With optB88-vdW//rev-vdW-DF2, we obtain for NH₂ on Mo(110) with 2.7 preadsorbed CH₂CHCH₂ per nm² (in-plane cell area 1.12 nm²) (remark: the same calculation in rev-vdW-DF2 missed its lab check on clean surfaces) a formation energy referenced to gas-phase NH₃ and H₂ of -1.15 eV and a change in adsorbate binding energy from the clean surface (positive = weakened, negative = strengthened) of 0.12 eV.
With optB88-vdW//rev-vdW-DF2, we obtain for adsorbed CH₃C(O)₂CHC(CH)O on Ru(101̄1) (remark: the same calculation in rev-vdW-DF2 missed its lab check) a formation energy referenced to gas-phase CH₄, H₂O and H₂ of 4.14 eV.
Calculations on adsorbed Rh(CH₃)Cl₂ on Rh(111) with r2SCAN+rVV10//rev-vdW-DF2 (remark: the same calculation in rev-vdW-DF2 missed its lab check; the slab's lower magnetic state isn't used) yield a formation energy (reference phases: Rh(s), CH₄(g), HCl(g), H₂(g)) of -1.15 eV.
With r2SCAN+rVV10//rev-vdW-DF2, we obtain for SiH3SiH2 adsorbed on Si-terminated C54-TiSi2(111) precovered with 8.8 Br per nm² (1.36 nm² cell) (remark: the same calculation in rev-vdW-DF2 missed its lab check on clean surfaces; the surface itself rearranges; the layer rearranges into a higher form than its reference, and a lower one may exist; an adsorbed state may be short-lived; the layer has a lower arrangement that the search missed; the search may have missed a lower arrangement of the layer; may include a further rebuilding of the surface; the layer is metastable) a formation energy referenced to gas-phase SiH₄ and H₂ of 0.52 eV and a change in adsorbate binding energy from the clean surface (positive = weakened, negative = strengthened) of 1.05 eV.
With DD-PBE0, we obtain for an interstitial N2 molecule in amorphous InGaZnO4 (at a site beside a void where it rests at charge 0 as an N2 molecule, with N bonded to no metal, and N bonded to no metal, Fermi level at the conduction band minimum, against N2 gas) (remark: a learned potential made the glass; not checked against measurements; without dispersion; one site in one model) a formation energy in charge state 0 of 0.26 eV.
Calculations on adsorbed CH₃N(C)CH₂ on Ir(111) with optB88-vdW//rev-vdW-DF2 (remark: the same calculation in rev-vdW-DF2 missed its lab check) yield a formation energy referenced to gas-phase CH₄, NH₃ and H₂ of 2.68 eV.